- Tl2U2SnSe6 in No. 12: HSE06 theoretical lowest direct bandgap 1.77 eV
- CaSc5S6 in No. 12: r2SCAN density of states at the Fermi level 0.45 per eV per atom
- K2PbCl4 in Pbam: r²SCAN+rVV10 occupied Cl 3p band center relative to the valence band maximum -1.77 eV
- Pd5AgSe in No. 123: r2SCAN formation energy -0.1 eV/atom
- Sc8Sn in I4/mmm: r2SCAN principal EFG component V_zz at the Sn site -4.61 ×10²¹ V/m², asymmetry parameter of the electric field gradient at Sn 0.00
- Ag2HgGeF8 in No. 10: HSE06 theoretical band gap 2.9 eV
- La4AuO7 in No. 12: r2SCAN elastic stiffness constant C46 -20.4 GPa
- K2TiI2Br4 in C2/m: r²SCAN+rVV10 hull distance 6 meV atom⁻¹, crystal binding energy relative to isolated atoms 3.25 eV/atom, crystallographic density D_x 3.88 g/cm^3, formation energy with SOC -1.507 eV/atom